First-principles data

Q: What does DFT (PBEsol) give for Pb2SnS2Se (I4mm) (+0.5% uniaxial strain along [100])?
A: The energy relative to the unstrained cell is 0.117 meV/atom and the uniaxial stress, positive in tension is 0.302 GPa.

Task: estimate the PBE+D3(BJ) result for cubic aluminum phosphide (biaxially strained by -2.4% in the (110) plane).
Answer: energy relative to the unstrained cell 13.13 meV/atom and mean in-plane stress, positive in tension -4.363 GPa

Q: What does MACE-MPA-0 (machine-learned potential) give for NbRuCuAl (Pmmm) (biaxially strained by +1.6% in the (001) plane) (remark: doubtful: it relaxed to a cell whose proportions differ from the given one's by over 8%)?
A: The energy relative to the unstrained cell is 8.805 meV/atom and the mean in-plane stress, positive in tension is 5.759 GPa.

Q: What does DFT-LDA give for InSc2AlO6 (R3) (+1% biaxial strain in the (0001) plane)?
A: The energy relative to the unstrained cell is 2.705 meV/atom and the mean in-plane stress, positive in tension is 4.010 GPa.